Calculated properties

At the r2SCAN+rVV10 level, NaInGeSe4 (P21/c) shows a closest approach in energy of the next band to the lowest conduction band in the vicinity of the CBM of 0.16 eV, a minimum directional electron effective mass of 0.24 m_0, an electron effective mass in the heaviest direction of 0.33 m_0, an energy separation between the CBM and the opposite-spin conduction band edge of 0.00 eV, an interband spacing to the next-higher band at the electron band edge of 0.25 eV and a smallest separation ΔE_min to the next band for near-edge hole states of 0.00 eV.
At the r2SCAN+rVV10 level, 2H-AlN shows a closest approach in energy of the next band to the lowest conduction band in the vicinity of the CBM of 2.57 eV, a minimum directional electron effective mass of 0.31 m_0, an electron effective mass in the heaviest direction of 0.32 m_0, an energy separation between the CBM and the opposite-spin conduction band edge of 0.00 eV, an interband spacing to the next-higher band at the electron band edge of 2.65 eV and a smallest separation ΔE_min to the next band for near-edge hole states of 0.13 eV.